Simulation summary

r2SCAN run on TiNbSb (titanium niobium antimonide) (I4mm, No. 107) finished: resistivity times mean free path, ρλ (in the basal plane) = 17.10 10⁻¹⁶ Ω m², resistivity times mean free path, ρλ (along c) = 12.63 10⁻¹⁶ Ω m²
r2SCAN run on La2C (P-3m1), on the lattice of Y2C finished: resistivity times mean free path, ρλ (in the basal plane) = 50.12 10⁻¹⁶ Ω m², resistivity times mean free path, ρλ (along c) = 38.66 10⁻¹⁶ Ω m²
PBEsol run on ScAg2Ga intermetallic (P4/mmm, No. 123), on the lattice of ScPd2Ga finished: resistivity times mean free path, ρλ (in the basal plane) = 11.01 10⁻¹⁶ Ω m², resistivity times mean free path, ρλ (along c) = 15.50 10⁻¹⁶ Ω m²
PBEsol run on YNiCu intermetallic (P-6m2, No. 187) finished: resistivity times mean free path, ρλ (in the basal plane) = 10.19 10⁻¹⁶ Ω m², resistivity times mean free path, ρλ (along c) = 13.62 10⁻¹⁶ Ω m²
PBEsol run on LaRh2AsP (I4mm, No. 107) finished: resistivity times mean free path, ρλ (in the basal plane) = 12.50 10⁻¹⁶ Ω m², resistivity times mean free path, ρλ (along c) = 10.77 10⁻¹⁶ Ω m², Poisson's ratio (Hill average) = 0.327, longitudinal speed of sound in a polycrystal = 4.496 km/s, transverse speed of sound in a polycrystal = 2.279 km/s, elastic Debye temperature = 292.0 K
r²SCAN+rVV10 run on ZrAuCu intermetallic (P-6m2, No. 187) finished: resistivity times mean free path, ρλ (in the basal plane) = 13.85 10⁻¹⁶ Ω m², resistivity times mean free path, ρλ (along c) = 8.383 10⁻¹⁶ Ω m²
PBEsol run on IrRh intermetallic (R-3m, No. 166) finished: resistivity times mean free path, ρλ (in the basal plane) = 3.501 10⁻¹⁶ Ω m², resistivity times mean free path, ρλ (along c) = 3.819 10⁻¹⁶ Ω m²
r²SCAN+D3(BJ)-ATM run on cubic ReO3 (Pm-3m, No. 221), +0.5% uniaxial strain along [111] finished: resistivity times mean free path, ρλ (in the basal plane) = 13.09 10⁻¹⁶ Ω m², resistivity times mean free path, ρλ (along c) = 12.82 10⁻¹⁶ Ω m², energy relative to the unstrained cell = 0.211 meV/atom, uniaxial stress, positive in tension = 1.022 GPa
PBEsol run on BeAu2 intermetallic (I4/mmm, No. 139) finished: resistivity times mean free path, ρλ (in the basal plane) = 8.615 10⁻¹⁶ Ω m², resistivity times mean free path, ρλ (along c) = 8.389 10⁻¹⁶ Ω m²
r2SCAN run on Pt2CuAl intermetallic (I4/mmm, No. 139) finished: resistivity times mean free path, ρλ (in the basal plane) = 14.20 10⁻¹⁶ Ω m², resistivity times mean free path, ρλ (along c) = 7.534 10⁻¹⁶ Ω m²
r²SCAN+rVV10 run on D022 VNi3 finished: resistivity times mean free path, ρλ (in the basal plane) = 12.51 10⁻¹⁶ Ω m², resistivity times mean free path, ρλ (along c) = 11.33 10⁻¹⁶ Ω m²
PBEsol run on Ag5Y intermetallic (P4/mmm, No. 123) finished: resistivity times mean free path, ρλ (in the basal plane) = 14.17 10⁻¹⁶ Ω m², resistivity times mean free path, ρλ (along c) = 10.22 10⁻¹⁶ Ω m², Poisson's ratio (Hill average) = 0.406
r2SCAN run on MgTiPdIn intermetallic (P4mm, No. 99), on the lattice of MgTiCuIn finished: resistivity times mean free path, ρλ (in the basal plane) = 17.30 10⁻¹⁶ Ω m², resistivity times mean free path, ρλ (along c) = 9.125 10⁻¹⁶ Ω m²
r2SCAN run on Ni2InSb (nickel indium antimonide) (P-6m2, No. 187) finished: resistivity times mean free path, ρλ (in the basal plane) = 7.379 10⁻¹⁶ Ω m², resistivity times mean free path, ρλ (along c) = 20.03 10⁻¹⁶ Ω m²
r2SCAN run on PdInAgCu (P4mm) finished: resistivity times mean free path, ρλ (in the basal plane) = 8.650 10⁻¹⁶ Ω m², resistivity times mean free path, ρλ (along c) = 10.69 10⁻¹⁶ Ω m²
PBEsol run on Ca4GeP (P4/mmm, No. 123) finished: resistivity times mean free path, ρλ (in the basal plane) = 32.31 10⁻¹⁶ Ω m², resistivity times mean free path, ρλ (along c) = 25.96 10⁻¹⁶ Ω m², Poisson's ratio (Hill average) = 0.248, longitudinal speed of sound in a polycrystal = 5.412 km/s, transverse speed of sound in a polycrystal = 3.133 km/s, elastic Debye temperature = 342.2 K
r2SCAN run on ZrAgAl2 intermetallic (P4/mmm, No. 123) finished: resistivity times mean free path, ρλ (in the basal plane) = 19.44 10⁻¹⁶ Ω m², resistivity times mean free path, ρλ (along c) = 10.85 10⁻¹⁶ Ω m²
PBEsol run on MgCu5 intermetallic (P6/mmm, No. 191) finished: resistivity times mean free path, ρλ (in the basal plane) = 10.10 10⁻¹⁶ Ω m², resistivity times mean free path, ρλ (along c) = 7.891 10⁻¹⁶ Ω m², Poisson's ratio (Hill average) = 0.317, longitudinal speed of sound in a polycrystal = 5.183 km/s, transverse speed of sound in a polycrystal = 2.681 km/s, elastic Debye temperature = 375.8 K
r2SCAN run on Ta2Ru intermetallic (I4/mmm, No. 139) finished: resistivity times mean free path, ρλ (in the basal plane) = 7.707 10⁻¹⁶ Ω m², resistivity times mean free path, ρλ (along c) = 11.45 10⁻¹⁶ Ω m²
r2SCAN run on bcc Mo, +0.8% biaxial strain in the (111) plane finished: resistivity times mean free path, ρλ (in the basal plane) = 6.269 10⁻¹⁶ Ω m², resistivity times mean free path, ρλ (along c) = 6.329 10⁻¹⁶ Ω m², energy relative to the unstrained cell = 2.803 meV/atom, mean in-plane stress, positive in tension = 3.404 GPa
r2SCAN run on BaPdSb (barium palladium antimonide) (P-6m2, No. 187), on the lattice of BaPdAs finished: resistivity times mean free path, ρλ (in the basal plane) = 12.78 10⁻¹⁶ Ω m², resistivity times mean free path, ρλ (along c) = 90.71 10⁻¹⁶ Ω m²
PBEsol run on ZrPd2P2 (P-3m1) finished: resistivity times mean free path, ρλ (in the basal plane) = 9.636 10⁻¹⁶ Ω m², resistivity times mean free path, ρλ (along c) = 7.894 10⁻¹⁶ Ω m², Poisson's ratio (Hill average) = 0.335, longitudinal speed of sound in a polycrystal = 5.684 km/s, transverse speed of sound in a polycrystal = 2.829 km/s, elastic Debye temperature = 374.1 K
r2SCAN run on BaSr2Mg intermetallic (P4mm, No. 99), on the lattice of BaSr2Zn finished: resistivity times mean free path, ρλ (in the basal plane) = 25.13 10⁻¹⁶ Ω m², resistivity times mean free path, ρλ (along c) = 24.37 10⁻¹⁶ Ω m²
r2SCAN run on ScSe (scandium selenide) (P6_3mc, No. 186) finished: resistivity times mean free path, ρλ (in the basal plane) = 16.71 10⁻¹⁶ Ω m², energy relative to the P63/mmc structure = 457.2 meV/atom
PBEsol run on LaIn3 intermetallic (I4/mmm, No. 139) finished: resistivity times mean free path, ρλ (in the basal plane) = 11.99 10⁻¹⁶ Ω m², resistivity times mean free path, ρλ (along c) = 10.71 10⁻¹⁶ Ω m²
PBEsol run on Ba2Sr2Cu intermetallic (P4/mmm, No. 123) finished: resistivity times mean free path, ρλ (in the basal plane) = 31.50 10⁻¹⁶ Ω m², resistivity times mean free path, ρλ (along c) = 28.79 10⁻¹⁶ Ω m², Poisson's ratio (Hill average) = 0.272, longitudinal speed of sound in a polycrystal = 2.720 km/s, transverse speed of sound in a polycrystal = 1.522 km/s, elastic Debye temperature = 139.9 K
PBEsol run on Lu2SnSe (lutetium tin selenide) (R-3m, No. 166), on the lattice of La2SnSe finished: resistivity times mean free path, ρλ (in the basal plane) = 61.66 10⁻¹⁶ Ω m², resistivity times mean free path, ρλ (along c) = 85.37 10⁻¹⁶ Ω m²
PBEsol run on Ca4SnP (calcium tin phosphide) (P4/mmm, No. 123) finished: resistivity times mean free path, ρλ (in the basal plane) = 37.95 10⁻¹⁶ Ω m², resistivity times mean free path, ρλ (along c) = 27.23 10⁻¹⁶ Ω m², Poisson's ratio (Hill average) = 0.261, longitudinal speed of sound in a polycrystal = 4.920 km/s, transverse speed of sound in a polycrystal = 2.799 km/s, elastic Debye temperature = 298.1 K
r2SCAN run on Zr2NbRh (P4/mmm) finished: resistivity times mean free path, ρλ (in the basal plane) = 8.028 10⁻¹⁶ Ω m², resistivity times mean free path, ρλ (along c) = 13.52 10⁻¹⁶ Ω m²
PBEsol run on MgZrRh intermetallic (P4/nmm, No. 129) finished: resistivity times mean free path, ρλ (in the basal plane) = 13.76 10⁻¹⁶ Ω m², resistivity times mean free path, ρλ (along c) = 27.55 10⁻¹⁶ Ω m², Poisson's ratio (Hill average) = 0.244, longitudinal speed of sound in a polycrystal = 4.904 km/s, transverse speed of sound in a polycrystal = 2.855 km/s, elastic Debye temperature = 360.7 K
PBEsol run on Ti3NbPd2 (P4/mmm) finished: resistivity times mean free path, ρλ (in the basal plane) = 6.924 10⁻¹⁶ Ω m², resistivity times mean free path, ρλ (along c) = 14.11 10⁻¹⁶ Ω m², Poisson's ratio (Hill average) = 0.387
PBEsol run on HfCu2Zn (P4/mmm) finished: resistivity times mean free path, ρλ (in the basal plane) = 8.714 10⁻¹⁶ Ω m², resistivity times mean free path, ρλ (along c) = 5.529 10⁻¹⁶ Ω m², Poisson's ratio (Hill average) = 0.356, longitudinal speed of sound in a polycrystal = 4.244 km/s, transverse speed of sound in a polycrystal = 2.004 km/s, elastic Debye temperature = 273.9 K